Compound  System  Functional  Remark  Quadrupole coupling C_Q of ¹⁷O [MHz]  Field-gradient asymmetry η
InGaZnO4 (amorphous, quench rate = 270 K/ps)  O atom (bonded to 2 In and 1 Zn; to 2 In and 2 Zn without the defect; 2.90 Å from the defect) at interstitial H (charge +1; as a hydroxyl; nearest metals In at 2.7 Å, Zn at 2.8 Å, In at 2.8 Å, In at 3.1 Å and In at 3.1 Å)  r²SCAN  such values missed their lab check; a learned potential made the glass; includes a lasting rearrangement of the glass  3.59  0.11